Computed values

| Formula | Space group | System | Functional | Surface formation energy [J/m2] |
|---|---|---|---|---|
| tetragonal CaTaIr | P4/nmm, #129 | (101) surface, film thickness 3.7 Å | r²SCAN | 1.61 |
| orthorhombic BiInSe₃ | Pnma, #62 | (010) surface, film thickness 8.2 Å | PET-MAD-S 1.6 (machine-learned potential) | 0.30 |